{"compound": "monoclinic Sn3Sb2Se3Te3", "space_group": "C2/m", "method": "r2SCAN", "computed electronic band gap [eV]": 0.00}